{"formula": "trigonal MoZrN2", "sg": "P-3m1", "case": "uniaxial strain ∥ [0001]: +1%", "xc": "PET-OMat-S (machine-learned potential)", "E_strain [meV/atom]": 1.100, "stress along the uniaxial loading direction (positive for tension) [GPa]": 3.268}
{"formula": "tetragonal CoMn3", "sg": "P4/mmm", "xc": "vdW-DF-C09", "remark": "doubtful", "cell volume per atom [A^3/atom]": 11}